When Zn2Mg3 in #71 is calculated with HSEsol, the density of states N(E) averaged over approximately EF ± 0.4 eV is 0.274 states/eV per atom.
When TaTi7C4 in #160 is calculated with DFT-HSE06, the density of states N(E) averaged over approximately EF ± 0.4 eV is 0.355 states/eV per atom, the G_VRH is 74.97 GPa, the Young's modulus (Voigt–Reuss–Hill average) is 194.8 GPa, the elastic modulus C11 is 304.6 GPa, the elastic modulus C12 is 109.6 GPa and the elastic modulus C13 is 71.93 GPa.
We ran AM05 on Ag2MgSr3 in #123 and found that its density of states N(E) averaged over approximately EF ± 0.4 eV is 0.787 states/eV per atom.
When Au4Sc3Zr in #107 is calculated with DFT-r2SCAN, the density of states N(E) averaged over approximately EF ± 0.4 eV is 0.944 states/eV per atom and the Γ-point frequency of the computational cell's topmost phonon branch is 220.8 cm⁻¹.
When ScTiFe2Re2 in Imm2 is calculated with DFT-PBEsol, the density of states N(E) averaged over approximately EF ± 0.4 eV is 1.056 states/eV per atom, the spin polarisation of the electronic states near the Fermi level is -2.32 %, the Γ-point frequency of the computational cell's topmost phonon branch is 333.3 cm⁻¹ and the max. atomic spin moment ms is 1.384 μ_B.
We ran DFT-PBEsol on TaHf2AlB8 in P6/mmm and found that its density of states N(E) averaged over approximately EF ± 0.4 eV is 0.174 states/eV per atom, its G_VRH is 173.8 GPa, its Young's modulus (Voigt–Reuss–Hill average) is 421.9 GPa, its elastic modulus C11 is 598.4 GPa, its elastic modulus C12 is 80.11 GPa and its elastic modulus C13 is 112.0 GPa.
We ran DFT-r2SCAN on LiCuY2C in #123 and found that its density of states N(E) averaged over approximately EF ± 0.4 eV is 0.740 states/eV per atom and its Γ-point frequency of the computational cell's topmost phonon branch is 654.4 cm⁻¹.
When lanthanum dicarbide in #69 is calculated with TPSS, the density of states N(E) averaged over approximately EF ± 0.4 eV is 0.340 states/eV per atom.
When LaMnSi3 in Fmm2 is calculated with DFT (LDA), the density of states N(E) averaged over approximately EF ± 0.4 eV is 0.633 states/eV per atom.
When Ir3CuAl8 in #89 is calculated with DFT-PBEsol, the density of states N(E) averaged over approximately EF ± 0.4 eV is 0.434 states/eV per atom, the G_VRH is 42.34 GPa, the Young's modulus (Voigt–Reuss–Hill average) is 114.4 GPa, the Γ-point frequency of the computational cell's topmost phonon branch is 382.3 cm⁻¹ and the Poisson's ratio (Hill) is 0.351.
We ran DFT-r2SCAN on Al9Nb2W in #69 and found that its density of states N(E) averaged over approximately EF ± 0.4 eV is 0.310 states/eV per atom.
We ran PBEsol+SOC on GaAgCoSe2S in #1 (remark: not the ground state) and found that its density of states N(E) averaged over approximately EF ± 0.4 eV is 0.449 states/eV per atom, its max. atomic spin moment ms is 2.205 μ_B and its magnitude of the largest atomic orbital magnetic moment is 0.187 μ_B.
When Pd4PtNiMg6 in #139 (uniaxial [001] strain of +0.8%) is calculated with DFT-PBEsol, the density of states N(E) averaged over approximately EF ± 0.4 eV is 0.295 states/eV per atom, the strain energy is 0.196 meV/atom and the stress along the uniaxial loading direction (positive for tension) is 0.546 GPa.
When Al8NiZr2 in #123 is calculated with DFT-PBEsol, the density of states N(E) averaged over approximately EF ± 0.4 eV is 0.391 states/eV per atom, the G_VRH is 68.44 GPa, the Young's modulus (Voigt–Reuss–Hill average) is 170.8 GPa, the elastic modulus C11 is 213.6 GPa, the elastic modulus C12 is 49.42 GPa and the elastic modulus C13 is 74.38 GPa.
When osmium in #194 is calculated with DFT (LDA) (remark: doubtful), the density of states N(E) averaged over approximately EF ± 0.4 eV is 0.547 states/eV per atom.
We ran revTPSS on WNbTa4 in #38 and found that its density of states N(E) averaged over approximately EF ± 0.4 eV is 1.144 states/eV per atom.
When TiZr3Se2Te6 in #10 ((001) plane strained biaxially by +2%) is calculated with HSE06+D3(BJ), the density of states N(E) averaged over approximately EF ± 0.4 eV is 0.208 states/eV per atom, the strain energy is 5.797 meV/atom and the average in-plane stress (σxx + σyy)/2 (tensile > 0) is 1.715 GPa.
When Ca4Cu4As2BiSb in #44 is calculated with DFT-r2SCAN, the density of states N(E) averaged over approximately EF ± 0.4 eV is 0.226 states/eV per atom and the Γ-point frequency of the computational cell's topmost phonon branch is 247.7 cm⁻¹.
When TiMo2GaC2 in P63/mmc (on the lattice of TiMo2AlC2) is calculated with DFT-PBEsol, the density of states N(E) averaged over approximately EF ± 0.4 eV is 0.433 states/eV per atom.
We ran DFT-HSE06 on Mo3TiSe2Te6 in #156 (uniaxial [1-100] strain of -1%) and found that its density of states N(E) averaged over approximately EF ± 0.4 eV is 0.128 states/eV per atom.
We ran DFT-HSE06 on Ga3N2As in #156 ((10-10) plane strained biaxially by +1%) and found that its density of states N(E) averaged over approximately EF ± 0.4 eV is 0.062 states/eV per atom, its strain energy is 2.327 meV/atom and its average in-plane stress (σxx + σyy)/2 (tensile > 0) is 2.513 GPa.
We ran rVV10 on Ti4Se5Te3 in #156 (in the Mo4Se5Te3 lattice) and found that its density of states N(E) averaged over approximately EF ± 0.4 eV is 0.764 states/eV per atom.
When Al4Au4Sc2YLa in #12 is calculated with vdW-DF2, the density of states N(E) averaged over approximately EF ± 0.4 eV is 0.661 states/eV per atom.
When geversite (platinum diantimonide) ((001) plane strained biaxially by -2.25%) is calculated with LAK, the density of states N(E) averaged over approximately EF ± 0.4 eV is 0.104 states/eV per atom.
When PdNiCo4Fe6 in #12 is calculated with DFT-HSE06 (remark: doubtful: it relaxed to a cell whose proportions differ from the given one's by over 8%), the density of states N(E) averaged over approximately EF ± 0.4 eV is 0.311 states/eV per atom, the spin polarisation of the electronic states near the Fermi level is -30.50 % and the max. atomic spin moment ms is 3.498 μ_B.
When RuMn in #51 is calculated with DFT-PBEsol, the density of states N(E) averaged over approximately EF ± 0.4 eV is 1.068 states/eV per atom and the Γ-point frequency of the computational cell's topmost phonon branch is 284.3 cm⁻¹.
We ran DFT-PBEsol on CoWZrSi2 in #22 and found that its density of states N(E) averaged over approximately EF ± 0.4 eV is 0.867 states/eV per atom, its spin polarisation of the electronic states near the Fermi level is -19.51 % and its max. atomic spin moment ms is 0.868 μ_B.
When Pd2Nb5Zr3 in #38 is calculated with DFT-r2SCAN, the density of states N(E) averaged over approximately EF ± 0.4 eV is 1.133 states/eV per atom and the Γ-point frequency of the computational cell's topmost phonon branch is 214.8 cm⁻¹.
We ran DFT-r2SCAN on RuFePd2Sr2Ge4 in #21 and found that its density of states N(E) averaged over approximately EF ± 0.4 eV is 0.503 states/eV per atom and its spin polarisation of the electronic states near the Fermi level is -16.26 %.
When V3Ti3C2N4 in #156 is calculated with DFT-r2SCAN, the density of states N(E) averaged over approximately EF ± 0.4 eV is 0.464 states/eV per atom.
We ran DFT-PBEsol on Ni2IrTa3 in #123 and found that its density of states N(E) averaged over approximately EF ± 0.4 eV is 0.898 states/eV per atom and its Γ-point frequency of the computational cell's topmost phonon branch is 215.8 cm⁻¹.
We ran DFT-PBEsol on AgTaZr in #129 and found that its density of states N(E) averaged over approximately EF ± 0.4 eV is 0.833 states/eV per atom.